DFT results

crystal, system, theory, remark, result
amorphous In-Ga-Zn-O (In:Ga:Zn = 3:1:1), "In atom (bonded to 6 O; 3.57 Å from the defect) at an O vacancy holding one H (charge +1; as H on metal; the missing O was bonded to 2 In and 1 Ga; nearest metals Ga at 1.6 Å, In at 2.2 Å, In at 2.6 Å, In at 3.2 Å and In at 3.6 Å)", r²SCAN, "not checked against measurements; a learned potential made the glass; without the cell's charged background, about 0.2 eV higher per unit of positive charge; with the core hole its sign may differ", "ΔE_B(In 1s, initial state) with respect to the pristine-film In average 0.18 eV; initial-state In 1s core-level binding energy shift relative to the same atom in the defect-free structure 0.02 eV"
a-InGaZnO4 obtained at a quenching rate of 3 K ps⁻¹, "In atom (neighbours O at 2.10, 2.11, 2.15, 2.18, 2.19 and 2.26 Å; nearest metal Ga at 2.98 Å), pristine, quenched model 7", r²SCAN, not checked against measurements; a learned potential made the glass, "ΔE_B(In 1s, initial state) with respect to the pristine-film In average -0.62 eV"
amorphous indium gallium oxide with an atomic In:Ga ratio of 3:1, "In atom (bonded to 5 O; to 6 O without the defect; 2.29 Å from the defect) at an O vacancy (charge +2; the missing O was bonded to 4 In; nearest metals In at 2.3 Å, In at 2.3 Å, In at 2.5 Å, In at 3.0 Å and In at 3.2 Å)", r²SCAN, "not checked against measurements; a learned potential made the glass; includes a lasting rearrangement of the glass; without the cell's charged background, about 0.2 eV higher per unit of positive charge; with the core hole its sign may differ", "ΔE_B(In 1s, initial state) with respect to the pristine-film In average 0.00 eV; initial-state In 1s core-level binding energy shift relative to the same atom in the defect-free structure 0.59 eV"
amorphous In-Ga-Zn-O (In:Ga:Zn = 4:1:1), "In atom (bonded to 5 O; 3.06 Å from the defect) at an O vacancy holding two H (charge +2; as one H on metal and a hydroxyl; the missing O was bonded to 3 In and 1 Ga; nearest metals In at 2.2 Å, In at 2.2 Å, In at 2.3 Å, Ga at 2.4 Å and In at 3.1 Å)", r²SCAN, "not checked against measurements; a learned potential made the glass; without the cell's charged background, about 0.2 eV higher per unit of positive charge; with the core hole its sign may differ", "ΔE_B(In 1s, initial state) with respect to the pristine-film In average 0.04 eV; initial-state In 1s core-level binding energy shift relative to the same atom in the defect-free structure -0.06 eV"
amorphous In-Ga-Zn-O (In:Ga:Zn = 5:1:3), "In atom (bonded to 5 O; 3.44 Å from the defect) at an O vacancy holding one H (charge +1; as H on metal; the missing O was bonded to 3 In and 1 Zn; nearest metals In at 2.0 Å, In at 2.2 Å, Zn at 2.2 Å, In at 2.7 Å and In at 3.5 Å)", r²SCAN, "not checked against measurements; a learned potential made the glass; without the cell's charged background, about 0.2 eV higher per unit of positive charge; with the core hole its sign may differ", "ΔE_B(In 1s, initial state) with respect to the pristine-film In average -0.37 eV; initial-state In 1s core-level binding energy shift relative to the same atom in the defect-free structure -0.04 eV"
amorphous indium zinc oxide with an atomic In:Zn ratio of 1:1, "In atom (neighbours O at 2.00, 2.11, 2.20 and 2.23 Å; H at 1.84 Å; nearest metal Zn at 3.17 Å; 1.84 Å from the defect) at an O vacancy holding two H (charge +2; as one H on metal and a hydroxyl; the missing O was bonded to 4 In; nearest metals In at 1.9 Å, In at 2.2 Å, In at 2.3 Å, In at 2.3 Å and Zn at 3.5 Å)", r²SCAN, "not checked against measurements; a learned potential made the glass; without the cell's charged background, about 0.2 eV higher per unit of positive charge; with the core hole its sign may differ", "ΔE_B(In 1s, initial state) with respect to the pristine-film In average 0.44 eV; initial-state In 1s core-level binding energy shift relative to the same atom in the defect-free structure 0.38 eV"
amorphous In-Ga-Zn oxide (In:Ga:Zn = 2:1:2), "In atom (with a share of the trapped electrons; neighbours O at 2.11, 2.12, 2.14 and 2.31 Å; nearest metal Ga at 2.75 Å; 1.92 Å from the defect) at an O vacancy (charge 0; the missing O was bonded to 3 In and 1 Ga; nearest metals Ga at 1.6 Å, In at 1.9 Å, In at 2.4 Å, In at 2.4 Å and Ga at 3.5 Å)", r²SCAN, not checked against measurements; a learned potential made the glass; with the core hole its sign may differ, "ΔE_B(In 1s, initial state) with respect to the pristine-film In average 0.41 eV; initial-state In 1s core-level binding energy shift relative to the same atom in the defect-free structure 0.14 eV"
amorphous In-Ga-Zn oxide (In:Ga:Zn = 3:1:2), "In atom (bonded to 6 O; 2.66 Å from the defect) at an O vacancy (charge 0; the missing O was bonded to 3 In and 1 Zn; nearest metals Zn at 1.5 Å, In at 2.0 Å, In at 2.4 Å, In at 2.7 Å and In at 3.4 Å)", r²SCAN, not checked against measurements; a learned potential made the glass; includes a lasting rearrangement of the glass; with the core hole its sign may differ, "ΔE_B(In 1s, initial state) with respect to the pristine-film In average -0.20 eV; initial-state In 1s core-level binding energy shift relative to the same atom in the defect-free structure -0.22 eV"